K4Cu2AsSb (Amm2) (-2% uniaxial strain along [100]) was studied in DFT-HSE06, where its longest distance from Sb to its first shell of neighbours equals 2.528 Å.
MoPSb (Cmc2_1) was studied in DFT-r2SCAN, where its longest distance from Sb to its first shell of neighbours equals 2.809 Å.